With r²SCAN+rVV10, we obtain for one CH4 molecule on free-standing graphene with a 16-atom hole (four rings, fused as in pyrene) whose 10 rim atoms are replaced by O (physisorbed) a shortest distance from the molecule's C to the sheet's O of 3.47 Å, a longest C-H bond length in the molecule of 1.090 Å, a largest displacement of an atom of the sheet of 0.02 Å and a net spin moment of 0.00 μB.